First-principles data

Ti4InAlC2 in P-6m2, neutral vacant titanium site (Va_Ti) (site 2 of 2), cell size N_atoms = 32 by RPBE -> density of electronic states g(E) within roughly 0.4 eV on either side of the Fermi level 0.524 states/eV per atom
Hf2TaNbTi4O16 in Imm2 by GGA-PBEsol -> mean interatomic distance between tantalum and its 6 nearest neighbouring atoms 1.988 Å
brunogeierite (GeFe2O4) by LDA -> magnetic moment 1.14 Bohr magnetons per atom
Ti4Mn2BeOs in P4/mmm by GGA-PBE -> mass per unit volume 7.622 g/cm^3, average nearest-neighbor distance 2.603 Å, mean interatomic distance between osmium and its 8 nearest neighbouring atoms 2.614 Å, mean interatomic distance between beryllium and its 8 nearest neighbouring atoms 2.599 Å